LaPt₅Ga₂ in Immm, #71
functional: r2SCAN meta-GGA
unscreened free-carrier plasma energy ħω_p: 4.14 eV
lowest bare plasma energy over all polarisations: 3.15 eV
first (lowest) plasmon energy: 13.26 eV
solar-weighted absorptance of an optically thick sample: 41 %
daylight transmission at 10 nm thickness: 18 %
width of the hyperbolic region: 0.00 eV

NiSnF₄ in C2, #5
functional: r2SCAN+U+rVV10
main component V_zz of the EFG tensor at Sn: -20.5 ×10²¹ V/m²
η of the EFG at Sn: 0.48

Ti₂V₂O₇ in C2/m, #12
functional: r2SCAN+U shifted to the HSE06 gap
long-wavelength limit of the optical refractive index n_∞: 2.11
ε_∞: 4.43
real refractive index (589 nm): 2.18
long-wavelength birefringence: 0.074
birefringence value (Δn) at λ = 589 nm: 0.095
V_d: 17

BaYAgF6 in P-31c
functional: r2SCAN meta-GGA
mean Ag Bader volume: 20.8 Å^3
mean Ba Bader volume: 27.0 Å^3
mean Y Bader volume: 12.3 Å^3
mean F Bader volume: 18.2 Å^3

C₁₆H₁₆BClFeO₃ in P1̄, #2
functional: r2SCAN+rVV10
effective mass of holes at 12° to the b-axis: 16 m₀
hole mass 28° off the bc-plane normal: 41 m₀

C14H14IN3O2 in P-1
functional: r2SCAN+rVV10 shifted to the HSE06 gap
absorption threshold for vertical transitions at α = 1 μm⁻¹: 4.37 eV
calculated optical absorption onset relative to E_g: 0.08 eV
absorption threshold for vertical transitions at α = 10 μm⁻¹: 4.91 eV
direct contribution to the absorption coefficient at 589 nm: 0.00 per μm
ideal solar conversion efficiency of a 0.5 micron thick PV cell without phonon-assisted absorption: 0.0 %

Y₄Bi₂TeSe in P2/m, #10
functional: r2SCAN+rVV10
E_form: -1.45 eV/atom

CsRbAg₂I₄ in I222, #23
functional: r2SCAN+rVV10
mean Cs Bader volume: 37.7 Å^3
mean Rb Bader volume: 30.0 Å^3
mean Ag Bader volume: 27.0 Å^3
mean I Bader volume: 50.3 Å^3

V₃GeN in Cmcm, #63
functional: r2SCAN meta-GGA
bulk modulus B: 210 GPa

Rb₂Ag₂CaBr₆ in C2/m, #12
functional: r2SCAN+rVV10 shifted to the HSE06 gap
index of refraction at 589 nm for light polarized 15° from the c-axis: 1.79
refractive index at 589 nm for light polarized along b: 1.82
RI at 589 nm (vibration direction 15° from a): 1.87

Li4RaB2N4 in C2/c
functional: r2SCAN meta-GGA
main component V_zz of the EFG tensor at Ra: -28.7 ×10²¹ V/m²
η of the EFG at Ra: 0.02
main component V_zz of the EFG tensor at B: -3.56 ×10²¹ V/m²
η of the EFG at B: 0.02
magnitude of the B quadrupole coupling constant: 3.49 MHz
maximum boron nuclear quadrupole resonance (NQR) frequency: 1.75 MHz

BaMg₆Tl₂ in P4/mmm, #123
functional: r2SCAN meta-GGA
product of resistivity and electron mean free path along the least favourable axis: 17.4 ×10⁻¹⁶ Ω m²